First-principles data

Ge at the Ga position (Ge_Ga) (site 5 of 6) in Ga3As2Bi in No. 1 (substituted fraction x = 1/12) was studied in DFT-LDA (remark: doubtful: it includes the strain energy of another functional's geometry), where its substitution energy equals 0.74 eV.
B at the Ga position (B_Ga) in ordered Ga0.25Al0.75N in No. 156 (substituted fraction x = 1/4) was studied in revPBE (remark: doubtful: it includes the strain energy of another functional's geometry), where its substitution energy equals 0.01 eV.
S substituting for As in Ga3NPAs in P3m1 (1 in 4) was studied in vdW-DF-cx (remark: doubtful: it includes the strain energy of another functional's geometry), where its substitution energy equals -1.06 eV.
Within GGA-PBEsol, Pd at the Ag position (Pd_Ag) in MgAg2Al in No. 225 (substituted fraction x = 1/16) (remark: doubtful: it includes the strain energy of another functional's geometry) is found to have a substitution energy of -1.45 eV.
Bi at the Sn position (Bi_Sn) (site 3 of 3) in ordered Sn0.25Si0.25Ge0.5 in No. 156 (substituted fraction x = 1/9) was studied in GGA-PBE (remark: doubtful: it includes the strain energy of another functional's geometry), where its substitution energy equals 0.89 eV.
Na substituting for Ca in CsCaH3 in R-3m (under -1% of biaxial strain in the (111) plane (on the ordered crystal's own axes), 1 in 7) was studied in GGA-PBEsol (remark: doubtful: it includes the strain energy of another functional's geometry), where its substitution energy equals 3.79 eV.
Within LAK, Cl at the O position (Cl_O) (next to 5 Mg and 1 Zn) in ordered Mg0.8Zn0.2O in No. 12 (substituted fraction x = 1/15) (remark: doubtful: it includes the strain energy of another functional's geometry) is found to have a substitution energy of 7.00 eV.
Within GGA-PBEsol, Sb at the Si position (Sb_Si) in ordered RuGe0.25Si0.75 in No. 146 (substituted fraction x = 1/12) is found to have a substitution energy of 2.11 eV.
Within r2SCAN meta-GGA, Sb at the Te position (Sb_Te) (next to 2 Cd, 1 Mg and 1 Zn) in MgCd2ZnTe4 in No. 38 (substituted fraction x = 1/16) is found to have a substitution energy of 1.98 eV.
Within r2SCAN meta-GGA, Te at the Cl position (Te_Cl) in rock-salt CsCl (substituted fraction x = 1/16) is found to have a substitution energy of 3.76 eV.
Within PET-OMat-S (machine-learned potential), Sb substituting for Nb in Hf2Ti2NbN5 in R3m (1 in 4) is found to have a substitution energy of 5.34 eV.
Within GGA-PBE, Al at the Si position (Al_Si) (next to 4 Si) in ordered Sn0.25Si0.75 in No. 160 (substituted fraction x = 1/21) is found to have a substitution energy of 0.13 eV.
Within PBE+D3(BJ), P substituting for S (site 1 of 4) in Mo3S4SeTe in Cm (1 in 20) is found to have a substitution energy of 1.54 eV.
Within SevenNet-l3i5 (machine-learned potential), S at the C position (S_C) (site 3 of 3) in Hf3Nb2C5 in No. 12 (substituted fraction x = 1/15) is found to have a substitution energy of -0.45 eV.
Ga at the Sn position (Ga_Sn) in ordered Si0.5Ge0.25Sn0.25 in No. 160 (substituted fraction x = 1/7) was studied in PET-OMAD-S (machine-learned potential), where its substitution energy equals -0.22 eV.
Within PBE+D3, P substituting for Se in Cd2SSe in R3m (1 in 7) (remark: doubtful: it includes the strain energy of another functional's geometry) is found to have a substitution energy of 1.95 eV.